First-principles data

We ran HSE06 hybrid DFT on a random alloy of (Bi0.6335Ga0.3665)2Te3 (R-3m) (remark: The cell didn't keep the structure that is given, since its atoms moved up to 1.1 Å from their sites, so its values are those of a distorted form) and found that its calculated energy band gap is 1.31 eV.
We ran r2SCAN meta-GGA on IrPTe (Pbca) and found that its calculated energy band gap is 1.05 eV.
When a random alloy of Mg0.938Mn0.062Te (P63mc) is calculated with HSE06 hybrid DFT, the calculated energy band gap is 3.35 eV.
When C3H4CuN3S (P21/c) is calculated with r2SCAN+rVV10, the calculated energy band gap is 2.55 eV.